Simulation summary

[HSE06-D3(BJ)//r2SCAN+rVV10] amorphous Al₂O₃ with 7.2 OH per 100 Å² of surface, reaction CoCp(CO)2 → Co(CO)2* + C5H5* (CoCp(CO)2 = dicarbonyl(cyclopentadienyl)cobalt), 1.11 nm² periodic slab model (remark: r2SCAN+rVV10 missed its lab check on barriers; a higher saddle may lie on the way; one patch of a glass that a learned potential made; other bonds change too; the saddle covers only part of the step; the slab has a lower form): transition-state energy relative to the separated reactants = 1.18 eV
[HSE06 on r2SCAN geometries] amorphous InGaZnO₄ quenched at 3 K/ps, O atom (of a hydroxyl; neighbours Zn at 2.02 Å (which has 4 O), Ga at 2.16 Å (5 O), In at 2.32 Å (6 O); H at 0.991 Å; 0.99 Å from the defect) at interstitial H (charge +1; as a hydroxyl; nearest metals Zn at 2.4 Å, Zn at 2.5 Å, In at 2.6 Å, Ga at 2.9 Å and In at 3.0 Å) (remark: such values missed their lab check; a learned potential made the glass; includes a lasting rearrangement of the glass): electric quadrupole coupling constant C_Q of the O-17 nucleus = -4.59 MHz, electric-field-gradient (EFG) asymmetry η = 0.73